* Hf2PtSe6 (R-3, no. 148): rev-vdW-DF2 bulk modulus 31 GPa
* cubic HgTe (F-43m, no. 216): MACE-MPA-0 (machine-learned potential) bulk modulus 38 GPa; vs observed: bulk modulus 47.59 GPa